crystal; space group; case; functional; net magnetic moment μ [μB per atom]
Mo4AlSe8; F-43m; started as F-43m; SCAN; 0.08
Mn₆AlBSb; P6̄, no. 174; collinear AFM, moments changing sign from one (0001) plane to the next; WC; 0.78
Fe₄CoPtNi₄; Pm, no. 6; -; DFT-PBEsol; 1.53
Fe₄Pd; R3̄m, no. 166; -; DFT-r2SCAN; 2.39
CdMnS₂; R3̄m, no. 166; -; DFT-PBEsol; 0.00
Sr₃HfMn₂O₉; P4mm, no. 99; biaxially strained by -0.75% in the (001) plane; DFT-r2SCAN; 0.00
Ti₂Cr₂AlN₃; P6₃mc, no. 186; -; optB88-vdW; 0.46
Fe₇Co₄Ni₃; P4/mmm, no. 123; +2% uniaxial deformation along [001]; DFT-PBE; 1.97
Li₂FeTe₂; P4̄m2, no. 115; ferromagnetic; DFT-PBE; 0.80
Pt2Fe3; I4/mmm; -; DFT-r2SCAN; 1.91
Fe₆CoPt₅; P4/mmm, no. 123; in the unit cell of Fe₆CoNi₅; DFT-PBEsol; 1.33
KMnH₃; Pm3̄m, no. 221; collinear AFM, moments changing sign from one (001) plane to the next; DFT-PBE; 0.00
VNbS₄; P6̄m2, no. 187; biaxially strained by -2.4% in the (0001) plane; vdW-DF-cx; 0.15
Fe₄Co₃Ni; Cmmm, no. 65; -; DFT-PBEsol; 2.13
LaAlMnO₅; P3₁, no. 144; -; PBE+U; 0.38
K4NiCr2O6; C2/m; -; DFT-r2SCAN; 0.00